Computed values

| crystal | symmetry | system | theory | remark | result |
|---|---|---|---|---|---|
| monoclinic HfO2 | P21/c | Sn on Hf's site next to interstitial Cu, charge +3, atom: Sn with 7 O at 2.03 to 2.39 Å, part of the defect | HSE06 ΔSCF on r²SCAN geometries | such values missed their lab check, which had only other elements | ΔE_B(Sn 3d) relative to Sn_Hf (q = 0) 0.74 eV |
| zinc-blende InP | F-43m | Be on In's site next to Sn on In's site, charge 0, atom: Sn with 4 P at 2.53 to 2.55 Å, part of the defect | HSE06 ΔSCF on r²SCAN geometries | such values missed their lab check, which had only other elements; one k-point can split like atoms by about 0.3 eV | ΔE_B(Sn 3d) relative to Sn_In (q = +1) -0.29 eV |
| β-Ga2O3 | - | substitutional Sn impurity at the Ga site paired with a substitutional C impurity at the O site, charge +1, on the O site with 3 Ga at 1.84 to 1.94 Å and the Ga site with 6 O at 1.94 to 2.07 Å, atom: Sn with 5 O at 2.05 to 2.20 Å and 1 C at 2.09 Å, part of the defect | PBEsol ΔSCF on r²SCAN geometries | such values missed their lab check, which had only other elements | ΔE_B(Sn 3d) relative to Sn_Ga (q = +1) -0.51 eV |
| α-SnO | - | H interstitial paired with a substitutional F impurity at the O site, charge +2, atom: Sn with 3 O at 2.11 to 2.33 Å and 1 F at 2.48 Å, 2.5 Å from the defect | HSE06 ΔSCF on r²SCAN geometries | such values missed their lab check, which had only other elements | Sn 3d core-level binding energy shift from the defect-free crystal 0.62 eV |